- low-density non-crystalline InGaZnO₄ (mass density 5.24 g/cm³), O atom (of a hydroxyl; neighbours In at 2.18 Å (which has 3 O), In at 2.38 Å (6 O), In at 2.42 Å (5 O); H at 0.969 Å; 0.97 Å from the defect) at interstitial H (charge -1; as a hydroxyl; nearest metals Ga at 2.6 Å, In at 2.7 Å, In at 2.7 Å, In at 2.9 Å and Zn at 3.0 Å): LAK on r2SCAN geometries (remark: such values missed their lab check; a learned potential made the glass; metals trap two of the electrons, and in HSE06 such forms are almost never as stable as charge +1; includes a lasting rearrangement of the glass) C_Q(¹⁷O) -6.77 MHz, asymmetry parameter of the nuclear quadrupole interaction 0.43
- polar o-ZrO₂ with 3.12% of the cations replaced by Ba and 1.56% of the O sites left vacant as compensation, one Zr₃₁BaO₆₃ quasi-random supercell as a single-domain (111) film, equibiaxial strain of 0%, Voigt axes set with 1 on the long axis and 3 on the polarization vector counted from the fluorite structure: DFT (PBEsol) (remark: not checked against measurements) e33 piezoelectric coefficient -1.56 C/m², e31 piezoelectric coefficient -1.52 C/m², e32 piezoelectric coefficient -1.95 C/m², e15 piezoelectric coefficient -0.26 C/m², e24 piezoelectric coefficient 0.68 C/m²